compound	symmetry	system	theory	remark	result	experiment
Bi2Te2Se	R-3m	sheet, 1 layer	HSE06@PBE	-	calculated energy gap 1.38 eV	bulk Bi2Te2Se (R-3m): band gap 0.29 eV (maximum of Bi2Te3-Bi2Se3 alloy series, near this composition)
C2 Mo1 Si1	P63mc, #186	-	r2SCAN	-	mean density of states in a window of roughly ±0.2 eV centred on EF 0.305 states/eV per atom; G_Hill 109.8 GPa; Hill-averaged Young's modulus 283.2 GPa; elastic constant C11 386.2 GPa; elastic constant C12 157.9 GPa; elastic constant C13 118.0 GPa	-
MoSTe	R3m	sheet, 2 layers	PBE+D3(BJ)	doubtful	EA 5.83 eV	-
Hf1 S2 Se2 Sn1	P2/m, #10	nanosheet, 1 monolayer	rev-vdW-DF2	-	calculated energy gap 0.00 eV	-